r2SCAN+rVV10 run on clean (0001) surface of cobalt, F atom (bonded to N; one of 3 alike) of intact adsorbed NF3, surface coverage 1.19 nm⁻² (remark: at best metastable, as a reacted form is lower) finished: bond length F-N = 1.40 Å, height above the adsorbate-free surface's top heavy atom = 2.8 Å